[DFT-r2SCAN] gold interstitial in amorphous Ru50Zr50, largest-void insertion with ionic relaxation, mean of the per-site values (remark: this method missed its lab check; a learned potential made the glass; single hops understate the barrier to diffusion): barrier of the easiest single hop = 1.02 eV
[PBEsol on r²SCAN geometries] antimony interstitial in amorphous Ru50Zr50, largest-void insertion with ionic relaxation, mean of the per-site values (remark: the same calculation in r2SCAN missed its lab check; a learned potential made the glass; single hops understate the barrier to diffusion): barrier of the easiest single hop = 1.23 eV
[RPBE on r²SCAN geometries] zirconium interstitial in amorphous Ta75Si25, largest-void insertion with ionic relaxation, mean of the per-site values (remark: the same calculation in r2SCAN missed its lab check; a learned potential made the glass; other atoms move most in some hops; single hops understate the barrier to diffusion): barrier of the easiest single hop = 2.37 eV, solution energy at the easiest hop's saddle (against bulk Zr) = 3.86 eV
[RPBE on r²SCAN geometries] lanthanum interstitial in amorphous Ta4N, largest-void insertion with ionic relaxation, mean of the per-site values (remark: the same calculation in r2SCAN missed its lab check; a learned potential made the glass; single hops understate the barrier to diffusion): barrier of the easiest single hop = 3.14 eV, solution energy at the easiest hop's saddle (against bulk La) = 5.21 eV
[DFT-r2SCAN] beryllium interstitial in amorphous Ru80P20, largest-void insertion with ionic relaxation, mean of the per-site values (remark: this method missed its lab check; a learned potential made the glass; single hops understate the barrier to diffusion): barrier of the easiest single hop = 1.13 eV